We ran HISS on VMoF6 (vanadium molybdenum fluoride) (space group R-3) and found that its lowest optical phonon frequency at Γ (imaginary shown as negative) is 96.89 cm-1.
We ran DFT-HSE06 on Cr2O (chromium oxide) (space group P-3m1) (remark: not the ground state; doubtful) and found that its lowest optical phonon frequency at Γ (imaginary shown as negative) is 74.03 cm-1.
We ran DFT-r2SCAN on In2BiSe (indium bismuth selenide) (space group R-3m) and found that its lowest optical phonon frequency at Γ (imaginary shown as negative) is 67.69 cm-1.
When CdMgSTe (space group P3m1) is calculated with PET-OMat-S+D3(BJ) (machine-learned potential), the lowest optical phonon frequency at Γ (imaginary shown as negative) is 33.23 cm-1.
When Ba2F2GeTe2 (space group P-4m2) is calculated with DFT-HSE06, the lowest optical phonon frequency at Γ (imaginary shown as negative) is 29.89 cm-1.
We ran DFT-PBEsol on MgLaAuGe2 (magnesium lanthanum gold germanide) (space group I-4m2) and found that its lowest optical phonon frequency at Γ (imaginary shown as negative) is 44.53 cm-1, its ρph(300 K) in the ab plane is 92.22 μΩ cm, its phonon-limited resistivity along the c axis at 300 K is 40.23 μΩ cm, its electron-phonon interaction constant lambda is 1.086 and its electron MFP at 300 K is 3.015 nm.
We ran DFT-r2SCAN on Ag2Au intermetallic (space group I4/mmm) (lattice fixed to that of Pd2Au) and found that its lowest optical phonon frequency at Γ (imaginary shown as negative) is 99.23 cm-1.
When HgSe2Te2Zn3 (space group P3m1) (uniaxial strain ε = +3% along [11-20]) is calculated with SevenNet-0+D3(BJ) (machine-learned potential), the lowest optical phonon frequency at Γ (imaginary shown as negative) is 22.52 cm-1.